Computed values

[vdW-DF-cx] hexagonal tungsten molybdenum nitride (WMoN2) [P-6m2, #187], P-6m2 configuration, 6% heteroatomic pairs (remark: doubtful: it includes the strain energy of another functional's geometry): energy difference ΔE with respect to the P-6m2 arrangement having 12% dissimilar-atom pairs = 1.870 meV per atom